Calculated properties

compound, system, theory, remark, result
polar orthorhombic (space group No. 29) ZrO2 co-substituted with Y (12.5% of cation sites) and Si (6.25% of cation sites) plus compensating O-site vacancies (3.12% of O sites), "mechanically free, single Zr26Y4Si2O62 SQS, monodomain, long axis as 1, polarization as 3, sign of P taken from the fluorite reference", LDA, not checked against measurements; the polar phase is strongly distorted, e33 -0.55 C/m²; e31 1.76 C/m²; e32 -0.41 C/m²; e15 0.23 C/m²; e24 0.80 C/m²
"vacancy-compensated La-doped Pca2₁ HfO2 (La on 12.5% of cation sites, vacancies on 3.12% of O sites) with the dopants filling adjacent cation planes normal to b in turn", "mechanically free, Hf28La4O62 cell, monodomain, long axis as 1, polarization as 3, sign of P taken from the fluorite reference", r²SCAN+rVV10, not checked against measurements, e33 -1.53 C/m²; e31 -1.39 C/m²; e32 -1.59 C/m²; e15 -0.18 C/m²; e24 0.43 C/m²
polar orthorhombic Pca21 phase of Hf0.5Zr0.5O2 with selenium on 1.56% of the anion sites, "mechanically free, single Hf16Zr16O63Se SQS, monodomain, long axis as 1, polarization as 3, sign of P taken from the fluorite reference", r2SCAN, not checked against measurements, e33 -1.31 C/m²; e31 -1.79 C/m²; e32 -1.49 C/m²; e15 -0.20 C/m²; e24 0.66 C/m²
Ti-doped polar orthorhombic Hf0.75Zr0.25O2 (Pca2₁) with Ti on 3.12% of cation sites, "mechanically free, single Hf23Zr8TiO64 SQS, monodomain, long axis as 1, polarization as 3, sign of P taken from the fluorite reference", r²SCAN+rVV10, not checked against measurements, e33 -1.56 C/m²; e31 -1.91 C/m²; e32 -1.71 C/m²; e15 -0.32 C/m²; e24 0.68 C/m²
polar orthorhombic (Pca21) Hf0.5Zr0.5O2 with Al on 6.25% of the cation sites and F on 3.12% of the anion sites, "stress-free, one quasi-random Hf15Zr15Al2O62F2 cell, single domain, axis 1 the long one and 3 along the polarization as counted from fluorite", PBEsol, not checked against measurements, e33 -1.43 C/m²; e31 -2.02 C/m²; e32 -1.67 C/m²; e15 -0.38 C/m²; e24 0.64 C/m²
Lu-doped polar orthorhombic HfO2 (Pca2₁) with Lu on 6.25% of cation sites and charge-compensating vacancies on 1.56% of O sites, "(001) film, -2% biaxial strain, Hf30Lu2O63 SQS cell, single domain, axis 1 = long axis, axis 3 ∥ P (fluorite reference)", r2SCAN, not checked against measurements, e33 -0.59 C/m²; e31 -0.80 C/m²; e32 -1.34 C/m²; e15 -0.02 C/m²; e24 0.74 C/m²
"GaN (wurtzite), Ca content 12.5% and Ge content 12.5% of cation sites", "no applied stress, one SQS realization with cell contents Ga36Ca6Ge6N48, uniformly poled (one domain)", r²SCAN+rVV10, not checked against measurements, "e33 0.88 C/m²; e31 -0.40 C/m²; e15 -0.33 C/m²; substrate-clamped piezoelectric coefficient (e31,f) -0.69 C/m²"
polar Pca2₁ HfO2 with cation-site fractions of 3.12% Y and 3.12% P, "mechanically free, single Hf30YPO64 SQS, monodomain, long axis as 1, polarization as 3, sign of P taken from the fluorite reference", r²SCAN+rVV10, not checked against measurements, e33 -1.22 C/m²; e31 -1.66 C/m²; e32 -1.44 C/m²; e15 -0.20 C/m²; e24 0.63 C/m²
Sc-doped polar orthorhombic HfO2 (Pca2₁) with Sc on 12.5% of cation sites and charge-compensating vacancies on 3.12% of O sites, "(001) film, 0% biaxial strain, Hf28Sc4O62 SQS cell, single domain, axis 1 = long axis, axis 3 ∥ P (fluorite reference)", r²SCAN+rVV10, not checked against measurements, e33 -0.94 C/m²; e31 -0.76 C/m²; e32 -1.01 C/m²; e15 -0.03 C/m²; e24 0.59 C/m²
polar Pca2₁ Hf0.5Zr0.5O2 with cation-site fractions of 6.25% Y and 3.12% W, "mechanically free, single Zr15Hf14Y2WO64 SQS, monodomain, long axis as 1, polarization as 3, sign of P taken from the fluorite reference", r2SCAN, not checked against measurements, e33 -1.47 C/m²; e31 -2.19 C/m²; e32 -1.75 C/m²; e15 -0.33 C/m²; e24 0.66 C/m²
"AlN (wurtzite), Sr content 25% and Sn content 25% of cation sites", "no applied stress, one SQS realization with cell contents Al24Sr12Sn12N48, uniformly poled (one domain)", HSE06, not checked against measurements, "e33 1.46 C/m²; e31 -0.11 C/m²; e15 -0.15 C/m²; substrate-clamped piezoelectric coefficient (e31,f) -0.67 C/m²"
"GaN (wurtzite), Be content 25% and Ge content 25% of cation sites", "no applied stress, one SQS realization with cell contents Ga24Be12Ge12N48, uniformly poled (one domain)", PBEsol, not checked against measurements, "e33 0.55 C/m²; e31 -0.29 C/m²; e15 -0.19 C/m²; substrate-clamped piezoelectric coefficient (e31,f) -0.41 C/m²"
polar Pca2₁ Hf0.5Zr0.5O2 with cation-site fractions of 6.25% Ga and 6.25% P, "mechanically free, single Hf14Zr14Ga2P2O64 SQS, monodomain, long axis as 1, polarization as 3, sign of P taken from the fluorite reference", PBEsol, not checked against measurements; functionals disagree widely, e33 -0.58 C/m²
polar orthorhombic (Pca21) ZrO2 with Al on 3.12% of the cation sites and H on 1.56% of the anion sites, "stress-free, one quasi-random Zr31AlO63H cell, single domain, axis 1 the long one and 3 along the polarization as counted from fluorite", HSE06, not checked against measurements, e33 -1.57 C/m²; e31 -2.07 C/m²; e32 -1.80 C/m²; e15 -0.36 C/m²; e24 0.66 C/m²
"polar orthorhombic (Pca21) HfO2 with Y on 12.5% of the cation sites, Ge on 6.25% of the cation sites and compensating vacancies on 3.12% of the O sites", "stress-free, one quasi-random Hf26Y4Ge2O62 cell, single domain, axis 1 the long one and 3 along the polarization as counted from fluorite", r2SCAN, not checked against measurements; functionals disagree widely, e33 -0.90 C/m²
wurtzite GaN with Be on 8.33% of the cation sites and Hf on 8.33% of the cation sites, "stress-free, one quasi-random Ga40Be4Hf4N48 cell, single domain", LDA, not checked against measurements, "e33 1.02 C/m²; e31 -0.47 C/m²; e15 -0.29 C/m²; substrate-clamped piezoelectric coefficient (e31,f) -0.79 C/m²"
wurtzite ZnO with Li on 16.7% of the cation sites and Ga on 16.7% of the cation sites, "stress-free, one quasi-random Zn32Li8Ga8O48 cell, single domain", r2SCAN, not checked against measurements, "e33 1.24 C/m²; e31 -0.55 C/m²; e15 -0.47 C/m²; substrate-clamped piezoelectric coefficient (e31,f) -1.14 C/m²"
"polar orthorhombic (Pca21) ZrO2 with Ce on 12.5% of the cation sites, with the dopants filling adjacent cation planes in turn, normal to the polar phase's a axis", "stress-free, Zr28Ce4O64 cell, single domain, axis 1 the long one and 3 along the polarization as counted from fluorite", PBEsol, not checked against measurements, e33 -2.00 C/m²; e31 -1.48 C/m²; e32 -1.97 C/m²; e15 -0.20 C/m²; e24 0.77 C/m²
Na-doped polar orthorhombic HfO2 (Pca2₁) with Na on 6.25% of cation sites and charge-compensating vacancies on 4.69% of O sites, "mechanically free, single Hf30Na2O61 SQS, monodomain, long axis as 1, polarization as 3, sign of P taken from the fluorite reference", r2SCAN, not checked against measurements; functionals disagree widely, e33 -0.07 C/m²
Si-doped polar orthorhombic Hf0.25Zr0.75O2 (Pca2₁) with Si on 6.25% of cation sites, "mechanically free, single Zr23Hf7Si2O64 SQS, monodomain, long axis as 1, polarization as 3, sign of P taken from the fluorite reference", PBEsol, not checked against measurements; a more distorted form of the stress-free polar phase is lower, e33 -1.97 C/m²; e31 -2.07 C/m²; e32 -1.81 C/m²; e15 -0.44 C/m²; e24 1.05 C/m²
wurtzite ZnO with Al on 4.17% of the cation sites and compensating vacancies on 2.08% of the cation sites, "stress-free, one quasi-random Zn45Al2O48 cell, single domain", LDA, not checked against measurements, "e33 1.35 C/m²; e31 -0.63 C/m²; e15 -0.52 C/m²; substrate-clamped piezoelectric coefficient (e31,f) -1.32 C/m²"
polar Pca2₁ HfO2 with cation-site fractions of 3.12% Mg and 6.25% Ta, "mechanically free, single Hf29Ta2MgO64 SQS, monodomain, long axis as 1, polarization as 3, sign of P taken from the fluorite reference", r2SCAN, not checked against measurements, e33 -1.31 C/m²; e31 -2.04 C/m²; e32 -1.49 C/m²; e15 -0.33 C/m²; e24 0.62 C/m²